Simulation summary

Calculations on Ga on Si's site next to N on O's site in alpha-quartz SiO2 (P3221) (charge +1, spin 1/2, about C1 symmetry, nucleus: O with 2 Si at 1.59 to 1.63 Å, 2.72 Å from the atom with the most spin) with PBEsol on HSE06 geometries yield an isotropic ¹⁷O hyperfine coupling a of -5.32 MHz, an axial ¹⁷O hyperfine coupling b (A∥ = a + 2b) of -5.34 MHz, a quadrupole coupling eQVzz/h of ¹⁷O of -5.01 MHz and a net spin on the atom (in its Voronoi cell) of 0.030 electrons.

With PBEsol on HSE06 geometries, we obtain for an In substitutional on Hf (In<sub>Hf</sub>) in monoclinic HfO<sub>2</sub> (P2<sub>1</sub>/c, monoclinic) (charge 0, spin 1/2, about C1 symmetry, nucleus: O with 2 Hf at 2.07 to 2.11 Å, 1 O at 2.33 Å and 1 In at 2.49 Å, with the most spin) (remark: a lower, rearranged state exists) an isotropic ¹⁷O hyperfine coupling a of -26.3 MHz, an axial ¹⁷O hyperfine coupling b (A∥ = a + 2b) of -71.8 MHz, a quadrupole coupling eQVzz/h of ¹⁷O of -8.35 MHz and a net spin on the atom (in its Voronoi cell) of 0.473 electrons.

With DD-PBE0 on HSE06 geometries, we obtain for a H interstitial neighboring a H interstitial (H<sub>i</sub>–H<sub>i</sub>) in periclase (MgO) (charge +1, spin 1/2, about D2h symmetry, nucleus: O with 1 H at 1.11 Å and 4 Mg at 2.02 to 2.14 Å, with the most spin, mean of 2 alike) (remark: this charge is never the stable one) an isotropic ¹⁷O hyperfine coupling a of -196 MHz, an axial ¹⁷O hyperfine coupling b (A∥ = a + 2b) of -39.5 MHz, a quadrupole coupling eQVzz/h of ¹⁷O of -5.33 MHz and a net spin on the atom (in its Voronoi cell) of 0.227 electrons.

Calculations on a C substitutional on O neighboring a H interstitial (C<sub>O</sub>–H<sub>i</sub>) in α-Al<sub>2</sub>O<sub>3</sub> (R-3c, rhombohedral) (charge 0, spin 1/2, about C1 symmetry, nucleus: O with 4 Al at 1.86 to 1.99 Å, 2.81 Å from the atom with the most spin) with DD-PBE0 on HSE06 geometries yield an isotropic ¹⁷O hyperfine coupling a of -17.2 MHz, an axial ¹⁷O hyperfine coupling b (A∥ = a + 2b) of -5.53 MHz, a quadrupole coupling eQVzz/h of ¹⁷O of 2.41 MHz and a net spin on the atom (in its Voronoi cell) of 0.032 electrons.

With HSE06, we obtain for an As substitutional on Zr (As<sub>Zr</sub>) in monoclinic ZrO<sub>2</sub> (charge 0, spin 1/2, about C1 symmetry, nucleus: O with 1 As at 1.78 Å and 2 Zr at 2.18 to 2.25 Å, 1.78 Å from the atom with the most spin) (remark: this charge is never the stable one) an isotropic ¹⁷O hyperfine coupling a of -38.6 MHz, an axial ¹⁷O hyperfine coupling b (A∥ = a + 2b) of -15.7 MHz, a quadrupole coupling eQVzz/h of ¹⁷O of -7.26 MHz, a field-gradient asymmetry η of 0.25, a net spin on the atom (in its Voronoi cell) of 0.089 electrons and a net s spin on the atom (in its PAW sphere) of 0.005 electrons.

With DD-PBE0 on HSE06 geometries, we obtain for N on O's site next to a vacancy of Ga in beta-Ga2O3 (C2/m) (charge +3, spin 1/2, on the Ga site with 4 O at a mean 1.84 Å and the O site with 3 Ga at a mean 1.91 Å, about Cs symmetry, nucleus: O with 1 N at 1.33 Å and 1 Ga at 1.98 Å, 1.33 Å from the atom with the most spin, mean of 2 alike) an isotropic ¹⁷O hyperfine coupling a of -26.8 MHz, an axial ¹⁷O hyperfine coupling b (A∥ = a + 2b) of -30.2 MHz, a quadrupole coupling eQVzz/h of ¹⁷O of -14.8 MHz and a net spin on the atom (in its Voronoi cell) of 0.152 electrons.

Calculations on a C substitutional on O (C<sub>O</sub>) in HfZrO<sub>4</sub> (Pc, monoclinic) (polar orthorhombic phase, Hf and Zr in alternate (001) planes, charge -1, spin 1/2, on the O site with 2 Hf and 2 Zr at a mean 2.19 Å, about C1 symmetry, nucleus: O with 2 Hf at 2.08 to 2.11 Å and 1 Zr at 2.14 Å, 4.27 Å from the atom with the most spin) with DD-PBE0 on HSE06 geometries (remark: this charge is never the stable one) yield an isotropic ¹⁷O hyperfine coupling a of -9.59 MHz, an axial ¹⁷O hyperfine coupling b (A∥ = a + 2b) of -2.76 MHz, a quadrupole coupling eQVzz/h of ¹⁷O of 1.75 MHz and a net spin on the atom (in its Voronoi cell) of 0.016 electrons.

Calculations on an Al substitutional on Zn neighboring the O self-interstitial (Al<sub>Zn</sub>–O<sub>i</sub>) in InGaZnO<sub>4</sub> (P2/m, monoclinic) (Ga and Zn ordered in rows, charge 0, spin 1/2, about C1 symmetry, nucleus: O with 1 Al at 1.79 Å, 1 Ga at 1.82 Å and 1 O at 2.05 Å, part of the defect and with the most spin) with r2SCAN on HSE06 geometries (remark: this charge is never the stable one; in a test radical the isotropic part was over 25% off the all-electron value) yield an isotropic ¹⁷O hyperfine coupling a of -89.9 MHz and an axial ¹⁷O hyperfine coupling b (A∥ = a + 2b) of -84.5 MHz.